First-principles data

compound, system, theory, remark, initial-state contribution to the Zn 1s binding energy shift from the average over Zn atoms in the defect-free film [eV], initial-state zinc 1s core-electron binding energy minus that of the same atom without the defect [eV]
a-InGaZnO4, "Zn atom (with a share of the trapped electrons; neighbours O at 1.95, 2.00 and 2.14 Å; nearest metal Zn at 2.48 Å; 3.54 Å from the defect) at interstitial H (charge -1; as a hydroxyl; nearest metals Zn at 2.3 Å, In at 2.4 Å, Zn at 2.4 Å, Zn at 2.5 Å and Zn at 2.8 Å)", r2SCAN meta-GGA, "not checked against measurements; a learned potential made the glass; it may ionize in a larger cell; metals trap two of the electrons, and in HSE06 such forms are almost never as stable as charge +1; includes a lasting rearrangement of the glass; without the cell's charged background, about 0.2 eV higher per unit of positive charge; with the core hole its sign may differ", 0.38, 0.43